First-principles data

formula  symmetry  system  theory  remark  formation energy [eV/atom]  observed
Re4Se5Te3  P3m1  -  r2SCAN meta-GGA  doubtful: it includes the strain energy of another functional's geometry  0.00  -
Ag2SnP2  P-3m1  -  HSE06 hybrid DFT  doubtful: it includes the strain energy of another functional's geometry  0.17  -
In3Al2N3As2  Cm  -  PET-OMat-S (machine-learned potential)  -  -0.26  -
Sc3PO2  C2/c  -  r2SCAN meta-GGA  -  -2.52  -
Co7Sn  Fm-3m  -  DFT-LDA  doubtful: it includes the strain energy of another functional's geometry  0.19  -
Ru3PtNi2  P3m1  -  r2SCAN meta-GGA  -  0.07  -
Li2GaMnSe4  P2/m  spins ferromagnetic  N12  doubtful: it includes the strain energy of another functional's geometry  -0.63  -
Na2AgBiS4  P2  -  r2SCAN meta-GGA  -  -0.62  -
BaIr2In5  Immm  -  DFT-LDA  doubtful: it includes the strain energy of another functional's geometry  -0.28  -
Hf2In2C  R-3m  -  DFT-LDA  -  -0.61  -
La5AuS8  I-4  -  SevenNet-l3i5 (machine-learned potential)  -  -1.90  -
SbAs3Te6  P2_1/m  -  optPBE-vdW  doubtful: it includes the strain energy of another functional's geometry  0.00  -
InSeBr  P3m1  -  RPA@r²SCAN  -  -0.85  -
Y2Ag4In3  P-3m1  -  AM05  doubtful: it includes the strain energy of another functional's geometry  -0.32  -
Ge3SiC  Ima2  -  TPSS  doubtful: it includes the strain energy of another functional's geometry  0.52  -
Ba2Bi2S7  Imma  -  DFT (PBEsol)  -  -0.79  -
Li3MgMo2Pd18  I4mm  -  r²SCAN+rVV10  doubtful: it includes the strain energy of another functional's geometry  -0.21  -
Ti6Al2PN  C2/m  -  r²SCAN+SOC  doubtful: it includes the strain energy of another functional's geometry  -0.86  -
MgPb3Se2Te2  Cmmm  -  BEEF-vdW  -  -0.58  -
CaMgMo2N6  P1  -  vdW-DF  doubtful: it includes the strain energy of another functional's geometry  -0.75  -
Ge2Te3  P1  -  r2SCAN meta-GGA  -  0.07  -
Ag2NiAu9  C2/m  -  WC  doubtful: it includes the strain energy of another functional's geometry  0.02  -
Zn2Al2N2SO  Pm  -  r2SCAN meta-GGA  -  -1.30  -
Mg5MnPt6  Immm  -  optB88-vdW  not the ground state; doubtful: it includes the strain energy of another functional's geometry  -0.84  -
Ca2Ti2O5  P4/mmm  -  OFR2  doubtful: it includes the strain energy of another functional's geometry  -3.01  -
Ga2Al5P4Bi3  R3m  -  optPBE-vdW  -  -0.24  -
BaIrF6  R-3m  -  DFT (PBEsol)  -  -2.44  -
Nb4Ru4CN3  P-1  -  rMS-RPBEl  doubtful: it includes the strain energy of another functional's geometry  -0.45  -
SrMg5Ga2  Immm  -  r2SCAN meta-GGA  -  -0.25  -
V2Cu5Ni  P-4m2  -  DFT (PBEsol)  -  0.10  -
anatase-type ZrO2  -  -  DFT-LDA  doubtful: it includes the strain energy of another functional's geometry  -3.76  ZrO2 (phase not stated): formation enthalpy -1097 kJ/mol (298 K)
Ta4CoFe3  P4/mmm  -  HSE06 hybrid DFT  -  -0.01  -